## HfZrTiN3 (space group P3m1, trigonal)
SCAN results
remark: doubtful: it includes the strain energy of another functional's geometry
formation energy: -1.96 eV per atom